DFT results

We ran r²SCAN on YBa2S3 (010) in C2/m (12.6 Å thick film) and found that its average distance from each atom to its closest neighbor is 2.836 Å, its geometric slab thickness excluding atomic radii is 10.96 Å and its minimum atomic pair distance r_min is 2.640 Å.
We ran HSE on NiY2F8 (110) in C2/m (11.0 Å thick film) and found that its average distance from each atom to its closest neighbor is 2.044 Å, its geometric slab thickness excluding atomic radii is 10.75 Å and its minimum atomic pair distance r_min is 1.912 Å.